formula, case, method, remark, "E_sub (Sc replacing Ti, solid Sc and Ti as references) [eV]"
substitutional Sc at the Ti site 5.1 Å below the Si/Ti-terminated TiSi(210) surface, lattice parameters b < c < a, r²SCAN+rVV10 on rescaled rev-vdW-DF2 geometries, the same calculation in rev-vdW-DF2 missed its lab check on pure metals, 0.26